formula	case	theory	remark	result
Si(111):H (one H per top Si atom) after 0.9 nm⁻² of the H is displaced by I	reaction H(surface) + 1/2 I2(g) → I(surface) + 1/2 H2(g), lateral cell area of 1.15 nm²	RPBE//r²SCAN+rVV10	r2SCAN+rVV10 missed its lab check on metals	mean reaction energy (from zero up to this coverage) -0.71 eV
hydroxylated monoclinic HfO2(-111), with 2.3 terminal OH and 2.3 bridging OH per nm², after adsorbing 4.6 HF per nm²	reaction HF(g) → HF(surface, split or whole), 1.31 nm² cell	r²SCAN+rVV10	not checked against measurements; a rebuilt layer, which a real surface needn't reach	mean reaction energy (from zero up to this coverage) -1.84 eV; mean reaction energy (from 3.1 per nm² up to this coverage) -1.76 eV
rearranged OH-bearing amorphous SiO2 surface at an adsorbed HF coverage of 2.8 nm⁻²	reaction HF(g) → HF(surface, split or whole), lateral cell area of 1.45 nm²	HSE06//r²SCAN+rVV10	not checked against measurements; a rebuilt layer, which a real surface needn't reach; one patch of a glass that a learned potential made	mean reaction energy (from zero up to this coverage) -0.83 eV; mean reaction energy (from 1.4 per nm² up to this coverage) -0.76 eV
reconstructed hydroxylated (0001) surface of hexagonal La2O3 with 0.8 of its OH groups per nm² replaced by chlorine	reaction OH(surface) + 1/2 Cl2(g) → Cl(surface) + 1/2 O2(g) + 1/2 H2(g), lateral cell area of 1.20 nm²	RPBE//r²SCAN+rVV10	not checked against measurements	mean reaction energy (from zero up to this coverage) 0.42 eV
initially clean amorphous Al2O3 after adsorption of 5.4 HCl/nm²	reaction HCl(g) → HCl(surface, split or whole), lateral cell area of 1.11 nm²	HSE06//r²SCAN+rVV10	not checked against measurements; a rebuilt layer, which a real surface needn't reach; one patch of a glass that a learned potential made	mean reaction energy (from zero up to this coverage) -1.25 eV; mean reaction energy (from 2.7 per nm² up to this coverage) -0.71 eV
slab of GaN(0001) passivated with OH on ¾ of its uppermost Ga atoms and H2O on the remaining ¼, after one-for-one replacement of OH by Cl to a coverage of 1.0 Cl/nm²	reaction OH(surface) + HCl(g) → Cl(surface) + H2O(g), lateral cell area of 1.05 nm²	HSE06//r²SCAN+rVV10	not checked against measurements; the polar slab has an unscreened field; the starting surface has a lower form	mean reaction energy (from zero up to this coverage) -0.62 eV
rearranged form of bare β-Si3N4(0001), after replacing 0.7 N per nm² by 3 F each	reaction N(surface) + 3/2 F2(g) → 3 F(surface) + 1/2 N2(g), 1.50 nm² cell	RPBE//r²SCAN+rVV10	not checked against measurements; a rebuilt layer, which a real surface needn't reach; its edge-sharing tetrahedra may be unusually reactive	mean reaction energy (from zero up to this coverage) -14.33 eV
initially bare Mo(100), after adsorbing 1.3 N per nm²	reaction NH3(g) → N(surface) + 3/2 H2(g), 0.79 nm² cell	rev-vdW-DF2//r²SCAN+rVV10	r2SCAN+rVV10 missed its lab check; r2SCAN+rVV10's magnetism here may be an artefact	mean reaction energy (from zero up to this coverage) -1.57 eV
initially clean Ir(111) after adsorption of 1.3 N atoms per nm²	reaction 1/2 N2(g) → N(surface), lateral cell area of 0.76 nm²	rev-vdW-DF2//r²SCAN+rVV10	r2SCAN+rVV10 missed its lab check	mean reaction energy (from zero up to this coverage) -0.29 eV
initially bare InP(110), after adsorbing 16.3 Cl per nm²	reaction HCl(g) → Cl(surface) + 1/2 H2(g), 1.47 nm² cell	RPBE//r²SCAN+rVV10	r2SCAN+rVV10 missed its lab check on metals; a rebuilt layer, which a real surface needn't reach	mean reaction energy (from zero up to this coverage) -0.23 eV
initially bare Cu(111), after adsorbing 1.5 Cl per nm²	reaction 1/2 Cl2(g) → Cl(surface), 0.66 nm² cell	RPBE//r²SCAN+rVV10	r2SCAN+rVV10 missed its lab check	mean reaction energy (from zero up to this coverage) -1.46 eV
initially bare AlN(10-10) with 3.2 N per nm² removed and 3 Br put in place of each	reaction N(surface) + 3 HBr(g) → 3 Br(surface) + NH3(g), lateral cell area of 0.93 nm²	r²SCAN+rVV10	not checked against measurements; a rebuilt layer, which a real surface needn't reach	mean reaction energy (from zero up to this coverage) -3.93 eV; mean reaction energy (from 2.2 per nm² up to this coverage) -1.94 eV
initially bare Si0.5Ge0.5(100), with buckled dimers (p(2×2)), after adsorbing 1.6 HCl per nm²	reaction HCl(g) → HCl(surface, split or whole), lateral cell area of 1.23 nm²	RPBE//r²SCAN+rVV10	r2SCAN+rVV10 missed its lab check on metals; one random arrangement of the alloy	mean reaction energy (from zero up to this coverage) -1.81 eV; mean reaction energy (from 0.8 per nm² up to this coverage) -1.86 eV
rearranged, fluorinated (10-10) surface of wurtzite ZnO with fluorine on it, after exchange of 0.7 oxygen atoms per square nanometer for 2 F each	reaction O(surface) + F2(g) → 2 F(surface) + 1/2 O2(g), lateral cell area of 1.34 nm²	HSE06//r²SCAN+rVV10	not checked against measurements; a rebuilt layer, which a real surface needn't reach	mean reaction energy (from zero up to this coverage) -4.50 eV
initially clean Al(100) after adsorption of 9.4 Cl atoms per nm²	reaction 1/2 Cl2(g) → Cl(surface), lateral cell area of 1.27 nm²	rev-vdW-DF2//r²SCAN+rVV10	r2SCAN+rVV10 missed its lab check; a rebuilt layer, which a real surface needn't reach	mean reaction energy (from zero up to this coverage) -2.22 eV; mean reaction energy (from 6.3 per nm² up to this coverage) -2.19 eV
O-doped monolayer MoS2, O substituting for S at 8.6 nm⁻²	reaction S(surface) + H2O(g) → O(surface) + H2S(g), lateral cell area of 1.40 nm²	RPBE//r²SCAN+rVV10	not checked against measurements	mean reaction energy (from zero up to this coverage) 1.10 eV; mean reaction energy (from 5.7 per nm² up to this coverage) 1.26 eV